Simulation summary

crystal & symmetry & method & result \\
\hline
SnRh2Mg & Fm-3m & r²SCAN & minimum over directions of the r2SCAN phonon-limited resistivity ρ at room temperature 7.19 μΩ·cm; ratio of the largest to the smallest principal resistivity calculated with r2SCAN 1; electrical resistivity due to phonon scattering at 77 K, calculated with Ziman's formula and the r2SCAN functional 1.13 μΩ·cm; temperature coefficient of resistivity (TCR) due to electron-phonon scattering at room temperature, calculated with r2SCAN 0.36 % per K; r2SCAN Drude scattering time τ at room temperature 30.9 fs; r2SCAN plasma frequency 4.70 eV \\
ZrP & Fm-3m & r²SCAN & minimum over directions of the r2SCAN phonon-limited resistivity ρ at room temperature 26.84 μΩ·cm; ratio of the largest to the smallest principal resistivity calculated with r2SCAN 1; electrical resistivity due to phonon scattering at 77 K, calculated with Ziman's formula and the r2SCAN functional 4.56 μΩ·cm; temperature coefficient of resistivity (TCR) due to electron-phonon scattering at room temperature, calculated with r2SCAN 0.36 % per K; r2SCAN Drude scattering time τ at room temperature 4.1 fs; r2SCAN plasma frequency 6.69 eV \\
YbCuGe & P63/mmc & r²SCAN & minimum over directions of the r2SCAN phonon-limited resistivity ρ at room temperature 27.39 μΩ·cm; ratio of the largest to the smallest principal resistivity calculated with r2SCAN 1.61; electrical resistivity due to phonon scattering at 77 K, calculated with Ziman's formula and the r2SCAN functional 6.43 μΩ·cm; temperature coefficient of resistivity (TCR) due to electron-phonon scattering at room temperature, calculated with r2SCAN 0.346 % per K; r2SCAN Drude scattering time τ at room temperature 10.3 fs; r2SCAN plasma frequency 3.89 eV \\
SnCoTh & P-62m & r²SCAN & minimum over directions of the r2SCAN phonon-limited resistivity ρ at room temperature 38.78 μΩ·cm; ratio of the largest to the smallest principal resistivity calculated with r2SCAN 2.51; electrical resistivity due to phonon scattering at 77 K, calculated with Ziman's formula and the r2SCAN functional 13.21 μΩ·cm; temperature coefficient of resistivity (TCR) due to electron-phonon scattering at room temperature, calculated with r2SCAN 0.345 % per K; Drude relaxation time at room temperature 17.6 fs; r2SCAN plasma frequency 2.08 eV \\
L12 LaPd3 & Pm-3m & r²SCAN & minimum over directions of the r2SCAN phonon-limited resistivity ρ at room temperature 7.79 μΩ·cm \\
CuYP2 & P21/m & r²SCAN & minimum over directions of the r2SCAN phonon-limited resistivity ρ at room temperature 17.70 μΩ·cm; ratio of the largest to the smallest principal resistivity calculated with r2SCAN 10.49; electrical resistivity due to phonon scattering at 77 K, calculated with Ziman's formula and the r2SCAN functional 3.62 μΩ·cm; phonon-limited TCR at room temperature 0.384 % per K; r2SCAN Drude scattering time τ at room temperature 20.6 fs; r2SCAN plasma frequency 2.76 eV \\
PtLiTe & F-43m & r²SCAN & minimum over directions of the r2SCAN phonon-limited resistivity ρ at room temperature 22.01 μΩ·cm; ratio of the largest to the smallest principal resistivity calculated with r2SCAN 1; electrical resistivity due to phonon scattering at 77 K, calculated with Ziman's formula and the r2SCAN functional 4.41 μΩ·cm; temperature coefficient of resistivity (TCR) due to electron-phonon scattering at room temperature, calculated with r2SCAN 0.351 % per K; r2SCAN Drude scattering time τ at room temperature 6.7 fs; r2SCAN plasma frequency 5.77 eV \\
L10 ZnNi & - & r²SCAN & minimum over directions of the r2SCAN phonon-limited resistivity ρ at room temperature 2.55 μΩ·cm; ratio of the largest to the smallest principal resistivity calculated with r2SCAN 1.95; Ziman resistivity ρe-ph at T = 77 K 0.59 μΩ·cm; temperature coefficient of resistivity (TCR) due to electron-phonon scattering at room temperature, calculated with r2SCAN 0.36 % per K; r2SCAN Drude scattering time τ at room temperature 31.0 fs; r2SCAN plasma frequency 6.47 eV \\
Al2In2Ba & I4/mmm & r²SCAN & minimum over directions of the r2SCAN phonon-limited resistivity ρ at room temperature 12.76 μΩ·cm; ratio of the largest to the smallest principal resistivity calculated with r2SCAN 3.5; electrical resistivity due to phonon scattering at 77 K, calculated with Ziman's formula and the r2SCAN functional 2.99 μΩ·cm; temperature coefficient of resistivity (TCR) due to electron-phonon scattering at room temperature, calculated with r2SCAN 0.357 % per K; Drude relaxation time at room temperature 17.9 fs; r2SCAN plasma frequency 4.04 eV \\
Ti2InH2 & I4/mmm & r²SCAN & minimum over directions of the r2SCAN phonon-limited resistivity ρ at room temperature 19.03 μΩ·cm \\
Nb2N & Pnnm & r²SCAN & minimum over directions of the r2SCAN phonon-limited resistivity ρ at room temperature 17.10 μΩ·cm; ratio of the largest to the smallest principal resistivity calculated with r2SCAN 1.61; electrical resistivity due to phonon scattering at 77 K, calculated with Ziman's formula and the r2SCAN functional 2.46 μΩ·cm; temperature coefficient of resistivity (TCR) due to electron-phonon scattering at room temperature, calculated with r2SCAN 0.40 % per K; r2SCAN Drude scattering time τ at room temperature 8.2 fs; r2SCAN plasma frequency 5.23 eV \\
Li12SnSb3 & Pm-3m & r²SCAN & minimum over directions of the r2SCAN phonon-limited resistivity ρ at room temperature 46.61 μΩ·cm; ratio of the largest to the smallest principal resistivity calculated with r2SCAN 1; electrical resistivity due to phonon scattering at 77 K, calculated with Ziman's formula and the r2SCAN functional 5.88 μΩ·cm; temperature coefficient of resistivity (TCR) due to electron-phonon scattering at room temperature, calculated with r2SCAN 0.398 % per K; r2SCAN Drude scattering time τ at room temperature 11.4 fs; r2SCAN plasma frequency 3.04 eV \\